Task: estimate the HSE result for ZnAg2SnTe4 (space group I-42m).
Answer: calculated bandgap energy 0.46 eV